Simulation summary

Q: What does r2SCAN+rVV10 give for a free-standing 2D crystal of monoclinic HfZrS₂Se₂ (space group No. 12) (5-layer)?
A: The valence band maximum below the vacuum level is 6.21 eV.

Task: estimate the WC result for a (112̄0)-oriented trigonal Sn₃SeTe₂ surface (space group No. 164) (8.7 Å thick layer).
Answer: valence band maximum below the vacuum level 4.49 eV

Task: estimate the HSE result for a (001)-oriented tetragonal Sc₄CSn₂ surface (space group No. 139) (7.4 Å thick layer).
Answer: valence band maximum below the vacuum level 3.89 eV

Q: What does rVV10 give for a sheet of VPt3S2Se6 (space group Pm) (1 layer)?
A: The valence band maximum below the vacuum level is 5.22 eV.

Q: What does r²SCAN give for a free-standing 2D crystal of monoclinic TiSn₄Se₁₀ (space group No. 12) (number of layers: 1)?
A: The valence band maximum below the vacuum level is 6.05 eV.

Task: estimate the r2SCAN+rVV10 result for the (010) surface of ZnTiN2 (space group Pna21) (13.0 Å film).
Answer: valence band maximum below the vacuum level 4.64 eV

Task: estimate the PBE0@PBE result for a (100)-oriented tetragonal Li₂CN₂ surface (space group No. 139) (5.5 Å thick layer).
Answer: valence band maximum below the vacuum level 6.02 eV

Task: estimate the HSE result for a (110)-oriented monoclinic Pb₃Sn₃SeTe₅ surface (space group No. 10) (7.7 Å thick layer).
Answer: valence band maximum below the vacuum level 5.03 eV

Q: What does r2SCAN+D3(BJ)-ATM give for a (112̄0)-oriented rhombohedral Na₂Li₂CaBi₂ surface (space group No. 166) (12.3 Å thick layer)?
A: The valence band maximum below the vacuum level is 3.85 eV.

Q: What does TASK give for the (11-20) surface of CdInSbSe (space group R3m) (11.2 Å film)?
A: The valence band maximum below the vacuum level is 5.16 eV.

Q: What does optB88-vdW give for a (010)-oriented monoclinic LuO₂ surface (space group No. 12) (7.1 Å thick layer)?
A: The valence band maximum below the vacuum level is 4.49 eV.

Q: What does WC give for a (110)-oriented orthorhombic Rb₂PdCl₃I surface (space group No. 38) (6.2 Å thick layer)?
A: The valence band maximum below the vacuum level is 5.22 eV.

Q: What does HISS give for a (010)-oriented orthorhombic GaTaO₄ surface (space group No. 60) (11.6 Å thick layer)?
A: The valence band maximum below the vacuum level is 8.90 eV.

Q: What does r²SCAN give for a (110)-oriented orthorhombic Si₂CGe surface (space group No. 42) (6.5 Å thick layer)?
A: The valence band maximum below the vacuum level is 4.89 eV.

Q: What does rev-vdW-DF2 give for a sheet of W2S3Se (space group Cm) (2 layers) (remark: doubtful)?
A: The valence band maximum below the vacuum level is 5.80 eV.

Task: estimate the optPBE-vdW result for a (112̄0)-oriented trigonal MgZn₂SSe₂ surface (space group No. 156) (8.0 Å thick layer).
Answer: valence band maximum below the vacuum level 6.09 eV

Q: What does r²SCAN give for the (100) surface of SrGeV2O8 (space group C2/m) (8.4 Å film)?
A: The valence band maximum below the vacuum level is 6.72 eV.

Q: What does vdW-DF-cx give for a free-standing 2D crystal of monoclinic Hf₅SSe₈Te (space group No. 8) (number of layers: 1)?
A: The valence band maximum below the vacuum level is 5.51 eV.

Q: What does HISS give for a free-standing 2D crystal of CoC₄N₂H₄Cl₂?
A: The valence band maximum below the vacuum level is 6.98 eV.

Task: estimate the sX-LDA result for a (100) film of Ba2OHI (about 12 Å thick (on the ordered crystal's own axes), with Pb for the outermost Ba).
Answer: valence band maximum below the vacuum level 5.11 eV

Q: What does HISS give for a Zn-on-Cr substitution (Zn_Cr) in a sheet of CrPS₃Te (site fraction 1/6)?
A: The valence band maximum below the vacuum level is 6.88 eV.

Task: estimate the r²SCAN result for a (010)-oriented monoclinic Ga₃Al₂As₄Sb surface (space group No. 8) (6.1 Å thick layer).
Answer: valence band maximum below the vacuum level 5.30 eV

Task: estimate the GGA-PBEsol result for the (100) surface of YWN3 (space group Ama2) (7.5 Å film).
Answer: valence band maximum below the vacuum level 4.50 eV

Q: What does HSEsol give for a free-standing 2D crystal of monoclinic Mg₂BrI₃ (space group No. 6) (2-layer)?
A: The valence band maximum below the vacuum level is 7.01 eV.